Computed values

formula & symmetry & system & method & remark & result \\
\hline
TiV2Sn & P42/mmc & Nb substituting for Ti, 25% Nb & WC & doubtful: the cells may differ in a second way, such as a distortion that only some of them made, so their differences needn't come from the stated change & average DOS within approximately ±0.4 eV of the Fermi level 1.394 states/eV per atom \\
PtS4Sn & P-3m1, No. 164 & - & HSE06+D3(BJ) & - & calculated maximum gap around the Fermi energy 1.168 eV; calculated electronic gap between occupied and empty levels 1.168 eV \\
Hg2GeSiP4 & I-4 & C substituting for P, 1 in 20 & r²SCAN & - & ΔE_sub 2.62 eV \\
Au3MgZr2 & - & (101) surface slab, ~12 Å thick ({301} of the parent tetragonal lattice), outermost Au replaced by Hg & PBEsol & - & average DOS within approximately ±0.2 eV of the Fermi level 0.823 states/eV per atom \\
MoPdTi2 & Fm-3m, No. 225 & neutral antisite palladium on the titanium sublattice, 32 atoms per supercell, pure elements as reference & HSE06 & doubtful: it includes the strain energy of another functional's geometry & formation enthalpy 1.27 eV \\
(100) Co2Ni3Pt5 surface & C2/m, No. 12 & d_slab = 12.2 Å & r²SCAN & - & average DOS within approximately ±0.2 eV of the Fermi level 0.857 states/eV per atom; spin polarisation in the vicinity of the Fermi level -56.33 %; maximum local spin moment 2.269 Bohr magnetons \\
As2BIn2P & Imm2, No. 44 & neutral missing boron atom, periodic cell with 30 atoms & LDA & - & average DOS within approximately ±0.4 eV of the Fermi level 0.301 states/eV per atom \\
B2NbZr & C2, No. 5 & gallium incorporated on the boron sublattice (9-fold site), substituted fraction x = 1/14 & PBEsol & - & ΔE_sub 1.82 eV \\